Calculated properties

crystal; space group; system; experimental value; functional; remark; result
Se; C2/c; at 4 GPa; Se (trigonal, P3121) at ambient pressure: hole mass = 1.4 m_e (density-of-states); PBEsol+D3; doubtful: the gap is so narrow that the bands may be inverted; hole mass (harmonic mean over directions) 0.301 m_e
YSeCl; Pmmn, #59; -; -; r2SCAN meta-GGA; doubtful; hole mass (harmonic mean over directions) 0.726 m_e
CaTiCl6; R-3m; -; -; r²SCAN+D3(BJ); doubtful: it relaxed to a cell whose proportions differ from the given one's by over 8%; hole mass (harmonic mean over directions) 3.539 m_e
MgLa2Te4; R-3m, #166; -; -; optB88-vdW; -; hole mass (harmonic mean over directions) 0.631 m_e
As2SO2; C2, #5; (001)-plane biaxial strain: +4.5%; -; LMBJ; -; hole mass (harmonic mean over directions) 1.562 m_e
Y3InS6; Cmc21, #36; -; -; DFT (PBEsol); doubtful; hole mass (harmonic mean over directions) 0.634 m_e
K3BSb2; C2/c, #15; -; -; rSCAN; -; hole mass (harmonic mean over directions) 0.674 m_e
stannous selenide; I4/m, #87; (001)-plane biaxial strain: -1.6%; unstrained SnSe (orthorhombic, distorted NaCl, Pnma): hole mass = 0.15 m_e; DFT (PBEsol); -; "hole mass (harmonic mean over directions) 0.174 m_e; energy relative to the unstrained cell 1.673 meV/atom; mean in-plane stress, positive in tension -0.521 GPa"
SnGeSi4N8; Pm, #6; ε_[100] = +0.5%, uniaxial; -; r2SCAN meta-GGA; doubtful; hole mass (harmonic mean over directions) 1.373 m_e
GaAlP2; Cm, #8; -; -; r2SCAN meta-GGA; -; hole mass (harmonic mean over directions) 0.368 m_e
Cs3TlF4; R3m, #160; -; -; DFT (PBEsol); -; hole mass (harmonic mean over directions) 1.225 m_e
Mg2CdI6; C2/m, #12; at a pressure of 2 GPa; -; r²SCAN+D3(BJ); doubtful; hole mass (harmonic mean over directions) 0.869 m_e
InGa2AlAs4; I-4, #82; -; -; SCAN; -; hole mass (harmonic mean over directions) 0.133 m_e
CrSiO3; Pmma, #51; -; -; SOGGA; "not the ground state; doubtful"; hole mass (harmonic mean over directions) 2.495 m_e
Al7N2P5; I-4m2, #119; -; -; LAK; -; hole mass (harmonic mean over directions) 0.437 m_e
Au2TiF6; P-31m, #162; -; -; r2SCAN meta-GGA; doubtful; hole mass (harmonic mean over directions) 2.767 m_e
RbKSc2S4; P-6m2, #187; -; -; r2SCAN meta-GGA; -; hole mass (harmonic mean over directions) 0.611 m_e
C4H8Cl2N8Zn; P21/c; at 6 GPa; -; r²SCAN+rVV10; -; hole mass (harmonic mean over directions) 5.548 m_e
AgAuAl2O4; C2, #5; -; -; r²SCAN+D3(BJ); doubtful; hole mass (harmonic mean over directions) 1.877 m_e
CsNa2Sb; R3m, #160; -; -; r2SCAN meta-GGA; -; hole mass (harmonic mean over directions) 0.564 m_e
Rb3NbSe2Te2; Fmm2, #42; -; -; DFT (PBEsol); -; hole mass (harmonic mean over directions) 0.886 m_e
HfSn3S8; P3m1, #156; -; -; r²SCAN+D3(BJ); -; hole mass (harmonic mean over directions) 1.282 m_e
Al2Si2O7; P21/c, #14; -; -; DFT-LDA; doubtful; hole mass (harmonic mean over directions) 2.982 m_e
KAlZr2O6; Pmmm, #47; -; -; r2SCAN meta-GGA; doubtful; hole mass (harmonic mean over directions) 2.183 m_e
Ge2BiNbO6; R3, #146; -; -; HLE17; -; hole mass (harmonic mean over directions) 0.926 m_e
C4H7I2NS2; Cc, #9; -; -; DFT (PBEsol); doubtful; hole mass (harmonic mean over directions) 3.738 m_e
zinc tungsten oxide; I41/a, #88; -; -; r2SCAN meta-GGA; -; hole mass (harmonic mean over directions) 2.831 m_e
ZnSiPBi; Cc, #9; -; -; PBEsol+D3(BJ); -; hole mass (harmonic mean over directions) 0.141 m_e
β-tellurium(IV) oxide; Pbca, #61; at a pressure of 2 GPa; -; rev-vdW-DF2; -; hole mass (harmonic mean over directions) 0.808 m_e
W2CrS4Se2; P3m1, #156; -; -; r2SCAN meta-GGA; -; hole mass (harmonic mean over directions) 1.036 m_e
Ba4Zn2PNAs2; Pm; -; -; r2SCAN meta-GGA; doubtful; hole mass (harmonic mean over directions) 0.317 m_e
Ba2ZnSeO6; Fm-3m, #225; -; -; HSEsol; doubtful; hole mass (harmonic mean over directions) 1.409 m_e